- monoclinic Fr3AtI2Br3Cl3 (#8): PET-MAD-S 1.6 (machine-learned potential) transverse speed of sound in a polycrystal 1.328 km/s, elastic Debye temperature 130.1 K
- tetragonal Al3NAs2 (#119), ε = +1.5% along [110], all other strain components zero: AM05 energy relative to the unstrained cell 2.024 meV/atom, uniaxial stress, positive in tension 2.471 GPa